DFT results

H_1 on Ru(10-10)
functional: transition-state theory on r2SCAN+rVV10 with PBEsol's prefactor
remark: this method missed its lab check on barriers; the slab's magnetism may be an artefact; only a scale, as the barrier is under 3 kT
hop frequency per pathway in the easiest direction at 400 °C: 8.7e+11 s⁻¹

Zn_1 on Au(100)
functional: transition-state theory on r2SCAN+rVV10
remark: this method missed its lab check on barriers
hop frequency per pathway in the easiest direction at 25 °C: 24 s⁻¹
hop frequency per pathway in the easiest direction at 100 °C: 4700 s⁻¹
hop frequency per pathway in the easiest direction at 250 °C: 1.9e+06 s⁻¹
hop frequency per pathway in the easiest direction at 400 °C: 5.2e+07 s⁻¹

isolated Ir atom on F–Si(111) with one F bonded to every outermost Si atom
functional: transition-state theory on r2SCAN+rVV10
remark: this method missed its lab check on barriers; it lies within the top layers, so is no ordinary adatom; the saddle lies beneath the surface; may depend on the cell and k-mesh; an idealized termination
hop frequency per pathway in the easiest direction at 25 °C: 2000 s⁻¹
hop frequency per pathway in the easiest direction at 100 °C: 130000 s⁻¹
hop frequency per pathway in the easiest direction at 250 °C: 1.6e+07 s⁻¹
hop frequency per pathway in the easiest direction at 400 °C: 2.3e+08 s⁻¹

isolated Nb adatom on the bare NiAl(110) surface
functional: transition-state theory on rev-vdW-DF2 with r2SCAN+rVV10's prefactor
remark: the same calculation in r2SCAN+rVV10 missed its lab check on barriers
hop frequency per pathway in the easiest direction at 25 °C: 23 s⁻¹
hop frequency per pathway in the easiest direction at 100 °C: 5400 s⁻¹
hop frequency per pathway in the easiest direction at 250 °C: 2.7e+06 s⁻¹
hop frequency per pathway in the easiest direction at 400 °C: 8.6e+07 s⁻¹

a single Ga adatom on bare cubic TaN(100), distorted
functional: transition-state theory on RPBE with rev-vdW-DF2's prefactor
remark: the same calculation in r2SCAN+rVV10 missed its lab check on barriers; a soft, vacancy-free slab, unlike the real crystal
hop frequency per pathway in the easiest direction at 25 °C: 2.2e+06 s⁻¹
hop frequency per pathway in the easiest direction at 100 °C: 3.3e+07 s⁻¹
hop frequency per pathway in the easiest direction at 250 °C: 7.2e+08 s⁻¹
hop frequency per pathway in the easiest direction at 400 °C: 4e+09 s⁻¹

isolated H adatom on clean m-ZrO2(-111)
functional: transition-state theory on r2SCAN+rVV10
remark: this method missed its lab check on barriers; it may desorb before it hops; may depend on the cell and k-mesh
hop frequency per pathway in the easiest direction at 25 °C: 8.8e-16 s⁻¹
hop frequency per pathway in the easiest direction at 100 °C: 3.8e-10 s⁻¹
hop frequency per pathway in the easiest direction at 250 °C: 0.0010 s⁻¹
hop frequency per pathway in the easiest direction at 400 °C: 3.7 s⁻¹

single Mo adatom on one pseudomorphic layer of Co grown on Rh(111)
functional: transition-state theory on r2SCAN+rVV10 with PBEsol's prefactor
remark: not checked against measurements; a lower route may have been missed; the adatom is metastable, as it's lower once it enters or rearranges the surface; it's partly embedded in the top layer; the added element's arrangement is assumed
hop frequency per pathway in the easiest direction at 25 °C: 0.23 s⁻¹
hop frequency per pathway in the easiest direction at 100 °C: 100 s⁻¹
hop frequency per pathway in the easiest direction at 250 °C: 110000 s⁻¹
hop frequency per pathway in the easiest direction at 400 °C: 5e+06 s⁻¹

isolated Al adatom on the bare MgO(100) surface
functional: transition-state theory on HSE06//r2SCAN+rVV10 with r2SCAN+rVV10's prefactor
remark: the same calculation in r2SCAN+rVV10 missed its lab check on barriers
hop frequency per pathway in the easiest direction at 25 °C: 140000 s⁻¹
hop frequency per pathway in the easiest direction at 100 °C: 4.4e+06 s⁻¹
hop frequency per pathway in the easiest direction at 250 °C: 2.2e+08 s⁻¹
hop frequency per pathway in the easiest direction at 400 °C: 2e+09 s⁻¹

one Os adatom on a bare (001)-oriented surface of the tetragonal W2N polymorph with the β-Mo2N crystal structure
functional: transition-state theory on r2SCAN+rVV10 with rev-vdW-DF2's prefactor
remark: this method missed its lab check on barriers; the adatom is metastable, as it's lower once it enters or rearranges the surface; the slab's magnetism may be an artefact; the surface is metastable, as it has a lower form
hop frequency per pathway in the easiest direction at 25 °C: 7.8e-13 s⁻¹
hop frequency per pathway in the easiest direction at 100 °C: 5.6e-08 s⁻¹
hop frequency per pathway in the easiest direction at 250 °C: 0.019 s⁻¹
hop frequency per pathway in the easiest direction at 400 °C: 23 s⁻¹

isolated Cr adatom on the bare RuAl(110) surface
functional: transition-state theory on r2SCAN+rVV10 with rev-vdW-DF2's prefactor
remark: this method missed its lab check on barriers; the program warned about an electronic state; the slab's magnetism may be an artefact
hop frequency per pathway in the easiest direction at 25 °C: 260 s⁻¹
hop frequency per pathway in the easiest direction at 100 °C: 31000 s⁻¹
hop frequency per pathway in the easiest direction at 250 °C: 7.3e+06 s⁻¹
hop frequency per pathway in the easiest direction at 400 °C: 1.5e+08 s⁻¹

Nb/1T-HfS2 monolayer (single adatom)
functional: transition-state theory on rev-vdW-DF2 with r2SCAN+rVV10's prefactor
remark: the same calculation in r2SCAN+rVV10 missed its lab check on barriers
hop frequency per pathway in the easiest direction at 25 °C: 7.1e-10 s⁻¹
hop frequency per pathway in the easiest direction at 100 °C: 1.8e-05 s⁻¹
hop frequency per pathway in the easiest direction at 250 °C: 1.9 s⁻¹
hop frequency per pathway in the easiest direction at 400 °C: 1200 s⁻¹

a single Co adatom on Al(111) with Mg in a quarter of its top layer
functional: transition-state theory on r2SCAN+rVV10
remark: not checked against measurements; the adatom is metastable, as it's lower once it enters or rearranges the surface; functionals disagree on its spin; the added element's arrangement is assumed
hop frequency per pathway in the easiest direction at 25 °C: 0.0027 s⁻¹
hop frequency per pathway in the easiest direction at 100 °C: 3.1 s⁻¹
hop frequency per pathway in the easiest direction at 250 °C: 9600 s⁻¹
hop frequency per pathway in the easiest direction at 400 °C: 820000 s⁻¹